## Ag₂GaBSe₄ in I-4, #82
r²SCAN results
rms displacement along one axis at 0 K (Ag): 0.054 Å
rms displacement along one axis at 0 K (Ga): 0.044 Å
rms displacement along one axis at 0 K (B): 0.061 Å
rms displacement along one axis at 0 K (Se): 0.043 Å

## ferroelectric LiTaO3 in R3c
r²SCAN results
rms displacement along one axis at 0 K (Li): 0.089 Å
rms displacement along one axis at 0 K (Ta): 0.027 Å
rms displacement along one axis at 0 K (O): 0.054 Å

## AlTi₂VO₆ in P1, #1
r2SCAN+U results
rms displacement along one axis at 0 K (Al): 0.043 Å
rms displacement along one axis at 0 K (Ti): 0.039 Å
rms displacement along one axis at 0 K (V): 0.038 Å
rms displacement along one axis at 0 K (O): 0.052 Å

## CaRhTeO6 in P312
r²SCAN results
rms displacement along one axis at 0 K (Ca): 0.048 Å
rms displacement along one axis at 0 K (Rh): 0.031 Å
rms displacement along one axis at 0 K (Te): 0.029 Å
rms displacement along one axis at 0 K (O): 0.055 Å

## Cu₂HgGeTe₃S in Cm, #8
r2SCAN+rVV10 results
rms displacement along one axis at 0 K (Cu): 0.053 Å
rms displacement along one axis at 0 K (Hg): 0.044 Å
rms displacement along one axis at 0 K (Ge): 0.043 Å
rms displacement along one axis at 0 K (Te): 0.040 Å
rms displacement along one axis at 0 K (S): 0.052 Å

## NiCo(TeO₃)₂ in C2, #5
r2SCAN+U results
rms displacement along one axis at 0 K (Ni): 0.042 Å
rms displacement along one axis at 0 K (Co): 0.045 Å
rms displacement along one axis at 0 K (Te): 0.037 Å
rms displacement along one axis at 0 K (O): 0.061 Å

## NaPb₂AcSe₄ in I4/mmm, #139
r2SCAN+rVV10 results
rms displacement along one axis at 0 K (Na): 0.076 Å
rms displacement along one axis at 0 K (Pb): 0.040 Å
rms displacement along one axis at 0 K (Ac): 0.034 Å
rms displacement along one axis at 0 K (Se): 0.047 Å

## BiInS₂ in R3m, #160
r2SCAN+rVV10 results
rms displacement along one axis at 0 K (Bi): 0.037 Å
rms displacement along one axis at 0 K (In): 0.053 Å
rms displacement along one axis at 0 K (S): 0.058 Å